{"compound": "inverse spinel NiFe2O4", "space_group": "Imma", "method": "r2SCAN+U", "bulk modulus B [GPa]": 198, "measured": "NiFe2O4 (Fd-3m): bulk modulus 187.7 GPa (polycrystal, 298 K, adiabatic)"}
{"compound": "hexagonal Mg2Ni", "method": "DFT (r2SCAN)", "bulk modulus B [GPa]": 71}
{"compound": "BaSm2NiO5", "space_group": "Immm", "method": "r2SCAN+U", "bulk modulus B [GPa]": 138}
{"compound": "VPt8", "space_group": "I4/mmm", "method": "DFT (r2SCAN)", "bulk modulus B [GPa]": 267}
{"compound": "La4BiTe3", "space_group": "I4/mmm", "method": "r2SCAN+rVV10", "bulk modulus B [GPa]": 59}
{"compound": "Ca2MnPt2", "space_group": "Immm", "method": "DFT (r2SCAN)", "bulk modulus B [GPa]": 83}
{"compound": "SrCa2(PO4)2", "space_group": "R-3m", "method": "DFT (r2SCAN)", "bulk modulus B [GPa]": 106}
{"compound": "LiIn2AsS2", "space_group": "I-4m2", "method": "r2SCAN+rVV10", "bulk modulus B [GPa]": 47}